{"formula": "ZnMnSi2O6", "sg": "#15", "xc": "r2SCAN", "bulk elastic modulus [GPa]": 97}
{"formula": "BaY2ZnO5", "sg": "I4/mcm", "xc": "r2SCAN", "bulk elastic modulus [GPa]": 139}
{"formula": "tin tantalum selenide (SnTa2Se4)", "sg": "#44", "xc": "r2SCAN", "bulk elastic modulus [GPa]": 49}
{"formula": "niobium sulfide (Nb2S)", "sg": "#129", "xc": "r2SCAN", "bulk elastic modulus [GPa]": 74}
{"formula": "Dy-Ga compound DyGa3", "sg": "#166", "xc": "r2SCAN", "bulk elastic modulus [GPa]": 78}
{"formula": "niobium tetratelluride", "sg": "#130", "xc": "r²SCAN+rVV10", "bulk elastic modulus [GPa]": 42}
{"formula": "erbium zirconium manganese silicide (ErZrMn4Si4)", "sg": "#123", "xc": "r2SCAN", "bulk elastic modulus [GPa]": 148}
{"formula": "NaFe2Mo2O8(OH)·H2O", "sg": "#8", "xc": "r2SCAN", "bulk elastic modulus [GPa]": 56}
{"formula": "barium bismuth oxide (Ba3BiO)", "sg": "#221", "xc": "r²SCAN+rVV10", "bulk elastic modulus [GPa]": 43}
{"formula": "lead zirconium oxide (PbZrO4)", "sg": "#88", "xc": "r²SCAN+rVV10", "bulk elastic modulus [GPa]": 178}
{"formula": "AgCu2SbTe4", "sg": "#121", "xc": "r²SCAN+rVV10", "bulk elastic modulus [GPa]": 53}
{"formula": "PtSeO4", "sg": "#84", "xc": "r2SCAN", "bulk elastic modulus [GPa]": 32}